Compound, Symmetry, Case, Functional, Remark, Result
wurtzite AlN, -, "carbon-on-nitrogen substitution neighboring a magnesium-on-aluminum substitution, charge -1, spin 1/2, about C3v symmetry, nucleus: Mg with 3 N at 2.01 to 2.02 Å and 1 C at 2.16 Å, part of the defect, 2.16 Å from the atom with the most spin", r²SCAN on HSE06 geometries, the isotropic part lacks core polarization, A_iso(²⁵Mg) -12.6 MHz; anisotropic ²⁵Mg hyperfine coupling constant b (A∥ = a + 2b) -3.83 MHz
second saddle point along the aqueous acid-hydrolysis pathway for Ge-Se bond scission in GeH2(OH)-SeGeH3 by H3O⁺ (GeSe cluster model), -, "3 further explicit waters, etchant at 1 mol/L, associative path; at this point: Ge-O forms", B3LYP-D4/C-PCM, the vibrations don't confirm a saddle, "length of the Ge–Se bond to the leaving group 2.492 Å; abs(ν_imag) 20 1/cm; r(Ge–O, forming) 3.213 Å; angle between the incoming and leaving groups at the reaction center 176 degrees"
TiN, Fm-3m, "free-standing 1.06 nm thick (100) film, 5 atomic layers, with 5.6 O atoms/nm² adsorbed in an ordered layer on the top face, 300 K, current along [011]", PBEsol on rescaled r²SCAN geometries, not checked against measurements; partly reconstructed from the ideal cut, ballistic electrical conductance per unit width with a rigid -0.2 eV shift of the Fermi level 12.1 G₀/nm; ballistic electrical conductance per unit width with a rigid -0.1 eV shift of the Fermi level 12.4 G₀/nm; ballistic electrical conductance per unit width with a rigid +0.1 eV shift of the Fermi level 14.2 G₀/nm; ballistic electrical conductance per unit width with a rigid +0.2 eV shift of the Fermi level 15.7 G₀/nm
bare rutile GeO2(110), -, "ordered monolayer of the sulfonic acid C6H6O3S (R-SO3H → RSO3* + H*, R = phenyl, H* on a surface anion), 4.2 molecules per nm², 3 per cell", rev-vdW-DF2, "not checked against measurements; sensitive to the slab's thickness; not every molecule is bonded to the surface; protons moved, so the layer isn't quite the equation's product", reaction energy per molecule relative to the uncoated surface and gas-phase molecules (negative = favorable) -1.96 eV; monolayer formation energy per unit area from the uncoated surface and the gas (negative if favourable) -8.2 eV/nm²
Si-site Al at the symmetric tilt grain boundary with (114) boundary plane and [1-10] tilt axis in C11b WSi2, -, "solute swapped for a Si atom 1.7 Å from the plane of the boundary, one per 0.82 nm² of boundary area", r2SCAN, not checked against measurements, segregation energy from substitutional solution in the WSi2 bulk (negative when the solute is bound) 0.16 eV
non-crystalline InGaZnO4 formed by cooling at 270 kelvin per picosecond, -, "O atom (bonded to 2 In, 1 Ga and 1 Zn; to 2 In and 1 Ga without the defect; 2.91 Å from the defect) at interstitial H (charge +1; as a hydroxyl; nearest metals Zn at 2.6 Å, In at 2.6 Å, In at 2.7 Å, Zn at 2.9 Å and Ga at 3.2 Å)", r2SCAN, such values missed their lab check; a learned potential made the glass; includes a lasting rearrangement of the glass, ¹⁷O quadrupole coupling C_Q (eQV_zz/h) -2.86 MHz; electric field gradient asymmetry parameter 0.30
monoclinic HfO2, P21/c, "Br on O's site, charge 0, spin 1/2, on the O site with 3 Hf at a mean 2.08 Å, about C1 symmetry, nucleus: Hf with 7 O at 2.05 to 2.24 Å, 3.47 Å from the atom with the most spin", PBEsol on HSE06 geometries, -, atomic spin population (Voronoi partitioning) 0.015 electrons
hexagonal La2O3, P-3m1, "silicon-on-lanthanum substitution neighboring an interstitial hydrogen atom, in the q = +2 charge state", r2SCAN, such values missed their lab check, initial-state ΔBE(O 1s) vs. defect-free crystal (single atom at r = 1.4 Å from defect center) 0.80 eV; initial-state ΔBE(O 1s) vs. defect-free crystal (single atom at r = 1.5 Å from defect center) 0.78 eV; initial-state ΔBE(O 1s) vs. defect-free crystal (single atom at r = 2.2 Å from defect center) 1.61 eV; initial-state ΔBE(O 1s) vs. defect-free crystal (single atom at r = 2.5 Å from defect center) 0.76 eV; initial-state ΔBE(O 1s) vs. defect-free crystal (single atom at r = 2.7 Å from defect center) 0.95 eV; initial-state ΔBE(O 1s) vs. defect-free crystal (single atom at r = 3.5 Å from defect center) -0.17 eV
dissociation of adsorbed CHCCHCHCHCC into adsorbed CCCHCHCHCC and H on Rh(100), -, -, optB88-vdW//rev-vdW-DF2, not checked against measurements, ΔE of reaction with adsorbates at infinite separation 0.33 eV
Zn interstitial in a-SiBCN with 8% H, -, "charge state 0, averaged over cells", r2SCAN, the glass is a bond-switching model, Bader charge of Zn at the transition state of migration 0.55 e; total magnetisation at the diffusion saddle point 0.0 μ_B; distance from Zn to its nearest atom at the transition state of migration 2.09 Å; transition-state strain energy of the glass matrix for migration 2.38 eV
"near-interface V_O, a-Al2O3 on bixbyite In2O3(001)", -, "4.8 Å into the bixbyite In2O3 from interface 2, at a site bonded to 4 In, Fermi level at the VBM of bixbyite In2O3, against O2 molecules", HISS, one site in one model; not converged with the cell's size; not checked against measurements, formation energy for a defect charge of +2 -1.78 eV; formation energy for a defect charge of +1 1.27 eV
BN, F-43m, "interstitial H next to interstitial H, charge 0, C3v symmetry, local vibrational mode: the highest of 3, mainly a stretch of N-H", r2SCAN, -, anharmonic fundamental wavenumber without mode coupling 3742 1/cm; anharmonic first-overtone frequency 7432 1/cm; anharmonic fundamental frequency with H replaced by D 2728 1/cm; hydrogen-to-deuterium ratio of anharmonic vibrational wavenumbers 1.372; (ν_anh − ν_harm)/ν_harm -1.9 %
diamond (Fd-3m) with B on 3.12% of the C sites (5.5×10²¹ cm⁻³), -, "periodic array of neutral dopants, at the undoped r2SCAN lattice, no spin-orbit coupling", LAK on r²SCAN geometries, not checked against measurements, no. of itinerant holes per dopant atom 1
SiCl-elimination step cyclo[C(CH3)(SiCl)CHCHCHCH]* → (MeCp)* + SiCl* on an Si-terminated ZrSi2(021) slab (cell axes ordered c < a < b), -, -, harmonic transition-state theory on rev-vdW-DF2, this method missed its lab check on barriers, log10 of the rate constant of the forward reaction in s⁻¹ at 200 °C 10.9; log10 of the rate constant of the forward reaction in s⁻¹ at 300 °C 11.3; log10 of the rate constant of the forward reaction in s⁻¹ at 400 °C 11.6; log10 of the reverse reaction rate per site in s⁻¹ at unit coverages and 300 °C 3.4
WN, Pm-3m, "O trapped at a vacancy of N, O next to 4 W", r2SCAN, "not checked against measurements; the lowest interstitial has a host atom off its site, which may take a high barrier to reach; in the undisturbed crystal it would dissolve less, bind to vacancies much more strongly and perhaps move faster", "binding energy of interstitial oxygen to the vacancy excluding ZPE (positive for attraction) 3.10 eV; E_b of interstitial O to the vacancy (with ZPE, E_b > 0 for attraction) 3.10 eV"
clean Cu(100), -, "O atom (in CO; bonded to C) of reacted Mo(CO)6 (split into C5MoO5 (on Cu) and CO (on Cu)), adsorption density 0.99 nm⁻²", r²SCAN ΔSCF on r²SCAN+rVV10 geometries, not checked against measurements; other products may be lower, "O 1s XPS chemical shift (work function of the adsorbate-free surface added) from O bound to C in gas-phase molybdenum hexacarbonyl -4.44 eV; initial-state part of the O 1s shift (relative to O bonded to C in gaseous hexacarbonylmolybdenum, after adding the adsorbate-free surface's work function) -0.95 eV; final-state (screening) part of the O 1s shift (relative to O bonded to C in gaseous hexacarbonylmolybdenum, after adding the adsorbate-free surface's work function) -3.49 eV"
Si3H8* → SiH3SiH2SiH2* + H* over Si-terminated NbSi2(10-12) in the presence of 3.9 N(CH3)2 per nm², -, surface cell area 1.53 nm², harmonic transition-state theory on optB88-vdW//rev-vdW-DF2, "the same calculation in rev-vdW-DF2 missed its lab check on clean surfaces' barriers; the layer rearranges into a higher form than its reference, and a lower one may exist; an adsorbate has partly split; an adsorbed state may be short-lived; the surface itself rearranges", log10 of the reverse reaction rate per site in s⁻¹ at unit coverages and 300 °C 5.9
α-cristobalite SiO2(101) with 4.9 single silanols per nm², -, "band of the torsion of OH bonded to Si (mixed with the bend of OH bonded to Hf; one mode per cell) at the reacting site after the step O-HfI3* + H2O → O-HfI2(OH)* + HI (earlier: HfI4 binds at O-H and loses I as HI), 1.6 nm² cell", r²SCAN+rVV10, "the product may have lower forms; less sure, as it couples to atoms that were held", participation of the named motion in the band 38 %
"fluorinated rutile SnO2(110), with 9.3 F per nm²", -, "reaction Sn* + 4 F* + HNMe2(g) → Sn vacancy + SnF3(NMe2)(g) + HF(g) at a top Sn atom (originally bonded to 5 O and 1 F), 1.29 nm² cell", HSE06-D3(BJ)//r²SCAN+rVV10, r2SCAN+rVV10 missed its lab check on which materials etch; sensitive to the slab's thickness, overall reaction energy per removed atom 5.98 eV
β-Si3N4(0001) with 6.0 NH2 and 6.0 NH per nm², -, "reaction N-H* + SiMe4 → N-SiMe3* + CH4 (first ligand exchange), 1.50 nm² cell", r²SCAN+rVV10, -, "E_HOMO (slab, vs. vacuum, before reaction) -4.24 eV; vacuum-aligned lowest empty level of the slab before the surface reaction -0.54 eV; outward dipole change Δμ per cell (TS − initial surface) -0.51 e Å"
amorphous indium gallium oxide with an atomic In:Ga ratio of 2:1, -, "In atom (bonded to 6 O; 3.84 Å from the defect) at interstitial H (charge -1; as a hydroxyl; nearest metals In at 2.6 Å, In at 2.8 Å, In at 2.8 Å, In at 2.8 Å and Ga at 2.8 Å)", HSE06 on r²SCAN geometries, "such values missed their lab check, which had only other elements; a learned potential made the glass; metals trap two of the electrons, and in HSE06 such forms are almost never as stable as charge +1; includes a lasting rearrangement of the glass", indium-115 quadrupolar coupling C_Q -297 MHz
"bare CoSi2(111), ending in a Si-Co-Si trilayer", -, "surface Co atom (bonded to 7 Si, and to In of the adsorbate; 0.6 Å below the adsorbate-free surface's top heavy atom; one of 3 alike) beside reacted InMe3 (split into CH3In (on Co and Si), CH3 (on Co and Si) and CH3 (on Si)), coverage 0.91 per nm²", PBEsol ΔSCF on r²SCAN+rVV10 geometries, "its lab check passed, but had no case like this; its calibration, in a metal, may not carry over; other products may be lower", "Co 2p3/2 binding energy (referenced to the Fermi level, calibrated to one measured line) 778.38 eV"
amorphous In-Zn oxide (In:Zn = 1:2), -, "O atom (bonded to 2 In and 2 Zn; 2.52 Å from the defect) at an O vacancy (charge +2; the missing O was bonded to 2 In and 2 Zn; nearest metals In at 2.2 Å, Zn at 2.2 Å, In at 2.3 Å, Zn at 2.8 Å and Zn at 3.4 Å)", HSE06 on r²SCAN geometries, such values missed their lab check; a learned potential made the glass, ¹⁷O quadrupole coupling C_Q (eQV_zz/h) -2.60 MHz
NbAl3, I4/mmm, "vacancy-assisted calcium migration, on the Al sublattice, in a pair with one Al vacancy", RPBE on r²SCAN geometries, the same calculation in r2SCAN missed its lab check, diffusion activation energy at constant vacancy concentration 1.29 eV